DFT (r2SCAN) run on Cu6Ge (R-3m), (20-25) surface finished: γ_surf = 1.49 J m-2
r2SCAN+rVV10 run on Cu2MoBr6(0001) surface (R-3, rhombohedral) finished: E_vac − E_F = 6.00 eV